formula; symmetry; system; method; remark; ω_max(Γ) [cm^-1]
Ru5TiSi4; P4/mmm; -; SevenNet-l3i5 (machine-learned potential); without LO-TO splitting; 367
Co1 Ni3 S4; P-43m, No. 215; -; PBEsol; without LO-TO splitting; 365
N1 Sc3 Zn1; Pm-3m, No. 221; -; PBEsol; without LO-TO splitting; 478
In4 S1 Se2 Te1; Cm, No. 8; -1.5% biaxial strain in the (100) plane; HSE06+D3(BJ); without LO-TO splitting; 291
Hf2 Se4 Ta1 Te2; P3m1, No. 156; +1% uniaxial strain along [1-100], other dimensions held; rVV10; without LO-TO splitting; 215
LaAlSn; P-6m2; -; LDA; without LO-TO splitting; 318
Fe2 Nb1 Zr1; P4/mmm, No. 123; -; PET-OMat-S (machine-learned potential); without LO-TO splitting; 256
Ge1 Na1 Sb1; P3m1, No. 156; -; PBEsol; without LO-TO splitting; 222
Pt3 Ta1; Pm-3m, No. 221; -; MACE-MPA-0 (machine-learned potential); without LO-TO splitting; 157
BaSrPdAg; Amm2; +1% biaxial strain in the (001) plane; PBEsol; without LO-TO splitting; 126
As1 Rb1 Zn1; P-6m2, No. 187; -; vdW-DF3-opt2; without LO-TO splitting; 229
Al5 Bi1 P3 Sb1; R3m, No. 160; -; PBEsol; without LO-TO splitting; 433